Calculated properties

1. Cl in hcp Ru at the symmetric tilt grain boundary with boundary plane (10-13) and rotation axis [1-210], solute concentration at the boundary of 1 atom/0.67 nm²: DFT-PBEsol (remark: the same calculation in r2SCAN missed its lab check) min E_seg vs. substitutional solute in bulk Ru (E_seg < 0: segregation favored) -1.33 eV